First-principles data

initially bare Si(100), with buckled dimers (p(2×2)), then modified (added Cl: 10.2 per nm²), recoil ejection of SiCl3 from the surface, kick along the outward normal to the group SiCl3 as a whole, which has 1 Si-Si bond to the surface and whose Si lies 1.03 Å below the highest atom, 1.18 nm² cell at 0 K
functional: r2SCAN molecular dynamics
remark: this method missed its lab check on differences between elements' cohesive energies; the threshold for a recoil of one of its atoms alone could be quite different
threshold recoil energy: 3.23 eV
ratio of the threshold recoil energy to the frozen-atom removal energy: 1.25

a-InGaZnO₄ (cooling rate 3 K/ps), O atom (bonded to 1 In, 2 Ga and 1 Zn; 2.74 Å from the defect) at an O vacancy (charge 0; the missing O was bonded to 1 In, 1 Ga and 2 Zn; nearest metals Ga at 1.6 Å, Zn at 1.9 Å, Zn at 2.5 Å, In at 2.5 Å and Ga at 3.5 Å)
functional: HSE06 on r2SCAN geometries
remark: such values missed their lab check; a learned potential made the glass
quadrupole coupling C_Q of ¹⁷O: -3.83 MHz

In-substituted wurtzite AlN (33.3% cation-site substitution), 0 GPa, Al₃₂In₁₆N₄₈ quasirandom supercell, single configuration
functional: LDA
remark: not checked against measurements
lattice constant a: 3.219 Å
lattice constant c: 5.196 Å

hydroxylated (0001) face of hexagonal wurtzite ZnO with OH in bridging positions at 5.6 groups per nm², inhibitor layer of aniline (bound by aniline + OH* → C6H6N* + H2O), A = 1.44 nm² per cell
functional: r2SCAN+rVV10
remark: this method missed its lab check on layers' densities and losses; the full layer is unfavourable at 200 °C and 100 Pa
saturation coverage (until sites run out or further molecules gain over 0.8 eV less than the first): 4.9 molecules per nm²

Pca2₁ HfO₂ with 12.5% Er on cation sites, compensated by vacancies on 3.12% of O sites, zero external stress, one Hf₂₈Er₄O₆₂ SQS supercell, one domain, index 1 for the long axis and 3 for the polar axis, pointing along P relative to fluorite
functional: HSE06
remark: not checked against measurements
piezoelectric constant d33: -0.6 pm/V
piezoelectric constant d31: 0.3 pm/V
piezoelectric constant d32: -2.3 pm/V
piezoelectric constant d15: 2.0 pm/V
piezoelectric constant d24: 7.3 pm/V
piezoelectric constant d33,f of a clamped film (along c): -1.31 pm/V

amorphous Si3N4 with 4.3 NH2 and 4.3 NH per nm², 1,3-dimethylimidazol-2-ylidene adsorbed, 1.16 nm² cell, gas at 10 Pa
functional: transition-state theory on ωB97M-V//r2SCAN+rVV10
remark: not checked against measurements; one patch of a glass that a learned potential made; the slab has a lower form
log10 of the equilibrium fractional coverage by the intact molecule, ignoring reactions (250 °C): -3.3

B-substituted wurtzite Ga₀.₇₅Sc₀.₂₅N (2.08% cation-site substitution), 0 GPa, Ga₃₅Sc₁₂BN₄₈ quasirandom supercell, single configuration
functional: LDA
remark: not checked against measurements
electromechanical coupling kt²: 7.7 %

sphalerite-structure AlN:(Zn,Ti) with 12.5 at.% Zn and 12.5 at.% Ti relative to all cations, 0 GPa, Al₃₆Zn₆Ti₆N₄₈ quasirandom supercell, single configuration
functional: PBEsol
remark: not checked against measurements
lattice constant a: 4.424 Å

C54 TiSi2(001) under a thin melt-quenched SiO2 layer, layer of 38 atoms per nm², mean of 2 samples, 157 Å² surface cell, with a the shortest axis and c the longest
functional: r2SCAN
remark: not checked against measurements; a learned potential made the layer; the bare face reconstructs in this cell
fraction of reflected electrons that keep their in-plane wavevector: 0.39
fraction of electrons reflected into another band: 0.50

detachment of CH₃N(CH₃)CH₂CHN(CH₃)CH₃ from the Co adatom of Co(CH₃N(CH₃)CH₂CHN(CH₃)CH₃)* on Co(0001), with CH₃N(CH₃)CH₂CHN(CH₃)CH₃ remaining on the surface
functional: optB88-vdW//rev-vdW-DF2
remark: this method puts whole depositions too far uphill
reaction energy (each species adsorbed separately): 0.20 eV

gas-phase dissociative ionization e⁻ + GaMe2F → GaMeF + CH3⁺ + 2 e⁻
functional: B2GP-PLYP-D3(BJ)//ωB97X-D3(BJ)
remark: not checked against measurements
thermochemical threshold energy at 0 K: 12.94 eV

a Ge dangling bond (backed by three Ge) near the interface of Al2O3 on Ge(001), 0.6 Å into the Ge from interface 2, the lower (001) face of Ge against Al2O3, total charge +1, reaction: Ge-H + H on an anion → bare Ge + H2
functional: HISS
remark: one path at one site in one model; the path dips below its start; the reactants have a lower arrangement; not checked against measurements
energy of the initial state relative to the neutral dangling bond alone, H2 in the gas and a hole at the valence edge of Ge: -2.14 eV

hexagonal La₂O₃ (P-3m1, No. 164), hydrogen interstitial defect (Hᵢ), N↑ − N↓ equivalent to 0 μB at q = +1 and 1 μB at q = 0
functional: DD-r2SCAN
remark: one charge is never the lowest (negative U); the host also self-traps holes; such values missed their lab check
vertical emission energy if radiative (hole capture at charge 0): 4.24 eV

splitting of chemisorbed CH₃C(CH₂)CH₃ into adsorbed CH₃C(CH₂)CH₂ and a hydrogen adatom on Al-terminated RuAl(100)
functional: optB88-vdW//rev-vdW-DF2
remark: not checked against measurements
reaction energy (each species adsorbed separately): -0.26 eV

a-In–Ga–Zn–O with cation ratio In:Ga:Zn = 2:1:1, O atom (bonded to 1 In and 3 Zn; 1.99 Å from the defect) at interstitial H (charge -1; as a hydroxyl; nearest metals In at 2.6 Å, Zn at 2.6 Å, In at 2.6 Å, In at 2.6 Å and Zn at 2.7 Å)
functional: r2SCAN
remark: such values missed their lab check; a learned potential made the glass; it may ionize in a larger cell; metals trap two of the electrons, and in HSE06 such forms are almost never as stable as charge +1
quadrupole coupling C_Q of ¹⁷O: -2.51 MHz
field-gradient asymmetry η: 0.08

an isolated pair of neutral N and Cs atoms, lowest electronic state found, spin-unrestricted
functional: scalar-relativistic r2SCAN
net number of unpaired spins (2 Å apart): 2
net number of unpaired spins (2.2 Å apart): 2